{"compound": "In2Ge2O7", "space_group": "Fd-3m", "system": "neutral Cu interstitial, 44-atom cell, from the pure elements", "method": "vdW-DF", "remark": "doubtful: it includes the strain energy of another functional's geometry", "formation energy [eV]": 5.61}
{"compound": "GaAlPSb", "space_group": "P3m1, #156", "system": "(11-20) surface, film 4.1 angstroms in thickness", "method": "DFT-PBEsol", "mean nearest-neighbor separation [Å]": 2.376, "slab thickness d between the centres of the outermost atoms [Å]": 3.006, "smallest interatomic separation [Å]": 2.288}
{"compound": "K3Mg2CdF9", "space_group": "P-3m1, #164", "method": "DFT (r2SCAN)", "cell volume per atom [Å3/atom]": 13.8}
{"compound": "CdMgCl4", "space_group": "C2/m, #12", "system": "sheet, thickness 1 layer", "method": "PBEsol+D3(BJ)", "ionization potential [eV]": 8.00}
{"compound": "CsBaI3", "space_group": "Pnma, #62", "system": "(010) surface, film 10.5 angstroms in thickness", "method": "DFT (r2SCAN)", "ionization potential [eV]": 6.05}
{"compound": "tetragonal ZrO2", "system": "(100) surface, film 7.2 angstroms in thickness", "method": "HSE06@PBE", "E_vac − E_CBM [eV]": 1.81, "measured": "ZrO2 (phase not stated): electron affinity = 2.07 eV"}
{"compound": "CuPt-ordered Ga2PAs", "system": "(11-20) surface, film 5.9 angstroms in thickness", "method": "DFT (r2SCAN)", "specific surface energy [J/m2]": 0.85}
{"compound": "SnGe", "space_group": "I-4m2, #119", "method": "DFT-PBE", "cell volume per atom [Å3/atom]": 30.0}
{"compound": "NaBiO2", "space_group": "C2/c", "system": "(001) surface, 4.8 Å film", "method": "hybrid DFT (HSE06)", "E_vac − E_CBM [eV]": 2.10}
{"compound": "W3MoSe6Te2", "space_group": "P-6m2, #187", "system": "neutral W-on-Se antisite defect (W(Se)) (site 1 of 3), 36-site supercell, all Δμ = 0 relative to the elemental phases", "method": "PET-OMat-S (machine-learned potential)", "remark": "doubtful: it includes the strain energy of another functional's geometry", "formation energy [eV]": 5.25}
{"compound": "SnSi5Ge6", "space_group": "Pm, #6", "method": "HSE06@PBE", "computed widest DOS gap near the Fermi level EF [eV]": 0.827, "computed occupied-unoccupied gap [eV]": 0.827}
{"compound": "K2PdAs2", "space_group": "Cmcm", "system": "(100) surface, 13.2 Å film", "method": "PET-MAD-S 1.6 (machine-learned potential)", "specific surface energy [J/m2]": 0.34}